Calculated properties

Calculations on an O atom (bonded to 2 In and 1 Ga; 3.48 Å from the defect) at interstitial H (charge -1; as H on metal; nearest metals Zn at 1.6 Å, Zn at 1.7 Å, Ga at 3.0 Å, In at 3.1 Å and Zn at 3.1 Å) in reduced-density amorphous InGaZnO4 (ρ = 5.24 g cm⁻³) with HSE06 on r2SCAN geometries (remark: such values missed their lab check; a learned potential made the glass; usually not the lowest form at this charge; includes a lasting rearrangement of the glass) yield a NQCC C_Q for ¹⁷O of 5.13 MHz.

With HSE06 on r2SCAN geometries, we obtain for an O atom (bonded to 1 In, 1 Ga and 1 Zn at 1.94 to 2.16 Å) in amorphous In-Ga-Zn oxide (In:Ga:Zn = 3:1:2) (defect-free, quenched sample 2) (remark: such values missed their lab check; a learned potential made the glass) a NQCC C_Q for ¹⁷O of -4.28 MHz.

Calculations on an O atom (bonded to 1 In, 1 Ga and 1 Zn; 3.89 Å from the defect) at interstitial H (charge +1; as a hydroxyl; nearest metals Ga at 2.4 Å, In at 2.5 Å, Ga at 2.5 Å, Zn at 2.6 Å and Ga at 2.9 Å) in amorphous phase of In-Ga-Zn-O with 2:2:1 cation stoichiometry with r²SCAN (remark: such values missed their lab check; a learned potential made the glass) yield a NQCC C_Q for ¹⁷O of 3.77 MHz and a quadrupolar asymmetry parameter η_Q of 0.69.

With LAK on r2SCAN geometries, we obtain for an O atom (bonded to 3 In and 1 Zn; to 2 In and 1 Zn without the defect; 2.52 Å from the defect) at an O vacancy holding one H (charge -1; as H on metal; the missing O was bonded to 3 In and 1 Zn; nearest metals In at 2.0 Å, In at 2.1 Å, Zn at 2.3 Å, In at 2.5 Å and Zn at 3.3 Å) in amorphous phase of In-Ga-Zn-O with 2:1:1 cation stoichiometry (remark: such values missed their lab check; a learned potential made the glass; it may ionize in a larger cell; metals trap two of the electrons, and in HSE06 such forms are almost never as stable as charge +1; includes a lasting rearrangement of the glass) a NQCC C_Q for ¹⁷O of -2.00 MHz.

Calculations on an O atom (bonded to 1 In, 2 Ga and 1 Zn; 2.90 Å from the defect) at an O vacancy (charge +2; the missing O was bonded to 2 In, 1 Ga and 1 Zn; nearest metals Zn at 2.5 Å, In at 2.8 Å, Ga at 2.8 Å, In at 3.3 Å and In at 3.5 Å) in amorphous phase of In-Ga-Zn-O with 3:2:1 cation stoichiometry with r²SCAN (remark: such values missed their lab check; a learned potential made the glass; includes a lasting rearrangement of the glass) yield a NQCC C_Q for ¹⁷O of 0.96 MHz and a quadrupolar asymmetry parameter η_Q of 0.68.

With r2SCAN with semicore states, we obtain for an O atom (bonded to 4 In at 2.09 to 2.32 Å) (the lower in coupling of 2 such) in amorphous In2O3 (defect-free, quenched sample 2) (remark: such values missed their lab check; a learned potential made the glass) a NQCC C_Q for ¹⁷O of -2.02 MHz.

Calculations on an O atom (bonded to 2 In and 1 Zn; 2.87 Å from the defect) at interstitial H (charge -1; as H on metal; nearest metals Zn at 1.6 Å, Zn at 1.7 Å, Zn at 2.6 Å, Zn at 2.6 Å and Zn at 2.8 Å) in amorphous In-Zn-O with In:Zn = 1:3 with HSE06 on r2SCAN geometries (remark: such values missed their lab check; a learned potential made the glass; usually not the lowest form at this charge; includes a lasting rearrangement of the glass) yield a NQCC C_Q for ¹⁷O of 5.65 MHz.

With r²SCAN, we obtain for an O atom (bonded to 2 In, 1 Ga and 1 Zn; 3.93 Å from the defect) at interstitial H (charge -1; as a hydroxyl; nearest metals Ga at 2.2 Å, Zn at 2.2 Å, Ga at 2.5 Å, Zn at 2.6 Å and In at 3.1 Å) in amorphous phase of In-Ga-Zn-O with 4:2:3 cation stoichiometry (remark: such values missed their lab check; a learned potential made the glass; metals trap two of the electrons, and in HSE06 such forms are almost never as stable as charge +1; includes a lasting rearrangement of the glass) a NQCC C_Q for ¹⁷O of -1.79 MHz and a quadrupolar asymmetry parameter η_Q of 0.48.